Crystal; Symmetry; Case; Method; Mean atomic volume [Å³/atom]
TiPd2; I4/mmm; -1% uniaxial strain along [001]; r2SCAN; 15
CsRbTe; F-43m; -; MACE-MPA-0 (machine-learned potential); 55
TiMo7; P4/mmm; -1% biaxial strain in the (001) plane; N12; 15
Ba4GeAs; P4/mmm; -; r2SCAN; 42
PdNiGe; P4/nmm; -; r2SCAN+rVV10; 13
K2MgH3F; Immm; -1% biaxial strain in the (001) plane; PET-MAD-S 1.6 (machine-learned potential); 15
Ag4SSe; P4mm; -; SCAN+rVV10; 23
LaNb2Ru3; P4/mmm; -; HSE06; 18
Sn3Pb2Si3; Amm2; at 1 GPa; r2SCAN; 30
MgGa2Zn2; I4/mmm; -; r2SCAN; 17
Rb2CdF2Cl2; I4/mmm; at 6 GPa; PBEsol; 20
Bi2SSeCl2; Cm; -; rVV10; 29
InGaS2Se; Cmc21; -1.5% uniaxial strain along [010]; r2SCAN+rVV10; 23
MgHgZnCdTe4; Cm; -; r2SCAN; 33
HfMoN; P4/nmm; -; r2SCAN; 13
Cd3HgS4; P3m1; -; PET-OMAD-S (machine-learned potential); 25